Q: What does SG4 give for monoclinic Ga₃LuY₃B (space group Cm)?
A: The formation energy from the elements is -0.49 eV per atom.

Task: estimate the r2SCAN meta-GGA result for Hf3FeCo2Pt6 (space group C2/m).
Answer: formation energy from the elements -0.83 eV per atom

Q: What does r2SCAN+D3(BJ)-ATM give for monoclinic Mg₃BeTe₂S₂ (space group Cm) (remark: doubtful: it includes the strain energy of another functional's geometry)?
A: The formation energy from the elements is -1.13 eV per atom.

Q: What does HSE06 hybrid DFT give for orthorhombic V₂TaSi₆ (space group C222)?
A: The formation energy from the elements is -0.51 eV per atom.

Q: What does GAM give for cubic Al₃Co₂Si (space group Pn-3m)?
A: The formation energy from the elements is 0.08 eV per atom.

Task: estimate the GGA-PBEsol result for tetragonal Ga₂RhRu (space group P4/mmm).
Answer: formation energy from the elements -0.55 eV per atom

Q: What does HSE06 hybrid DFT give for cubic PbFeCo₂ (space group Fm-3m)?
A: The formation energy from the elements is 0.11 eV per atom.

Task: estimate the WC result for monoclinic Lu₃YB₄ (space group Cm) (remark: doubtful: it includes the strain energy of another functional's geometry).
Answer: formation energy from the elements -0.43 eV per atom

Task: estimate the SevenNet-0 (machine-learned potential) result for hexagonal ZrO.
Answer: formation energy from the elements -2.50 eV per atom

Q: What does GGA-PBEsol give for orthorhombic SnMgPbS₃ (space group Imm2)?
A: The formation energy from the elements is -0.79 eV per atom.

Task: estimate the SevenNet-l3i5 (machine-learned potential) result for V2NiSi (space group P4/mmm).
Answer: formation energy from the elements -0.41 eV per atom

Q: What does AM05 give for cubic SrBaFr₂F₆ (space group Fm-3m) (remark: doubtful: it includes the strain energy of another functional's geometry)?
A: The formation energy from the elements is -3.30 eV per atom.

Task: estimate the HSE06 hybrid DFT result for monoclinic NaRbSb₂S₄ (space group C2).
Answer: formation energy from the elements -0.73 eV per atom

Task: estimate the HSE06 hybrid DFT result for hexagonal AgLaSb (space group P-6m2).
Answer: formation energy from the elements -0.88 eV per atom

Task: estimate the HSE06 hybrid DFT result for orthorhombic Li₅NaH₄At₂ (space group C222).
Answer: formation energy from the elements -0.67 eV per atom

Q: What does rev-vdW-DF2 give for orthorhombic Ga₂Ir (space group Immm)?
A: The formation energy from the elements is -0.32 eV per atom.

Task: estimate the RPA@r2SCAN result for rhombohedral AgBr₃ (space group R-3m).
Answer: formation energy from the elements -0.29 eV per atom

Task: estimate the HSE06 hybrid DFT result for SrGeS2 (space group R-3m).
Answer: formation energy from the elements -1.12 eV per atom

Task: estimate the r2SCAN meta-GGA result for tetragonal AlGaCaS₄ (space group P4/nbm).
Answer: formation energy from the elements -1.48 eV per atom

Task: estimate the r2SCAN meta-GGA result for trigonal Zn₇CaO₈ (space group P3m1).
Answer: formation energy from the elements -1.79 eV per atom

Q: What does MACE-MPA-0 (machine-learned potential) give for In4N3P (space group I-42m)?
A: The formation energy from the elements is 0.04 eV per atom.

Q: What does MACE-MPA-0+D3(BJ) (machine-learned potential) give for monoclinic Ga₂AuAgSe₄ (space group P2/m)?
A: The formation energy from the elements is -0.31 eV per atom.

Task: estimate the HSE06 hybrid DFT result for cubic Ca₂Br₃F (space group Pn-3m) (remark: doubtful: it includes the strain energy of another functional's geometry).
Answer: formation energy from the elements -2.43 eV per atom

Task: estimate the vdW-DF-C09 result for ZrScPd4Zn6 (space group I4mm) (remark: doubtful: it includes the strain energy of another functional's geometry).
Answer: formation energy from the elements -0.45 eV per atom

Q: What does WC give for tetragonal ZnAu₂Ni (space group I-4m2) (remark: doubtful: it includes the strain energy of another functional's geometry)?
A: The formation energy from the elements is -0.10 eV per atom.

Q: What does r2SCAN meta-GGA give for MgCaSe2 (space group R3m)?
A: The formation energy from the elements is -1.70 eV per atom.

Q: What does GGA-PBEsol give for monoclinic WCaSrBaO₆ (space group Cm)?
A: The formation energy from the elements is -2.89 eV per atom.

Task: estimate the r2SCAN+rVV10 result for cubic GaNi₄Lu (space group F-43m).
Answer: formation energy from the elements -0.42 eV per atom

Q: What does OFR2 give for orthorhombic AuNb (space group Pmma)?
A: The formation energy from the elements is -0.15 eV per atom.

Q: What does r2SCAN meta-GGA give for rhombohedral NaAsTe₂ (space group R-3m)?
A: The formation energy from the elements is -0.41 eV per atom.

Q: What does AM05 give for orthorhombic Pt₂PdSrO₆ (space group Cmmm) (remark: doubtful: it includes the strain energy of another functional's geometry)?
A: The formation energy from the elements is -0.99 eV per atom.

Q: What does GGA-PBEsol give for Mg2Zn3SSe4 (space group Cm)?
A: The formation energy from the elements is -0.91 eV per atom.